First-principles data

compound, symmetry, method, density of states at the Fermi level [per eV per atom]
La6PTe3S2, C2/m, r²SCAN+rVV10, 0.38
YbAuSi, Imm2, r²SCAN, 0.52
Ta2Ru5B2P, P4/mbm, r²SCAN, 0.23
ZrTi2Sn, Cmcm, r²SCAN, 0.52